{"formula": "a-In-Zn-O (cation ratio In:Zn = 1:2)", "case": "O atom (bonded to 2 In and 2 Zn; 2.97 Å from the defect) at an O vacancy holding one H (charge +1; as H on metal; the missing O was bonded to 2 In and 2 Zn; nearest metals Zn at 2.0 Å, In at 2.1 Å, Zn at 2.1 Å, In at 2.5 Å and Zn at 2.9 Å)", "xc": "r²SCAN", "remark": "such values missed their lab check; a learned potential made the glass", "¹⁷O NMR quadrupolar coupling parameter C_Q [MHz]": -2.34, "asymmetry parameter of the nuclear quadrupole interaction": 0.65}
{"formula": "NbSi2", "sg": "P6222", "case": "vacancy-assisted La migration, substitutional on the Si site, paired with V_Si", "xc": "PBEsol on r2SCAN geometries", "remark": "not checked against measurements; activation energies built on it missed their lab check", "diffusion barrier along [001] [eV]": 2.45, "upper-bound activation energy for migration in three dimensions [eV]": 3.10, "E_saddle,max (solute hops) − E_min (solute–vacancy pair) [eV]": 2.45}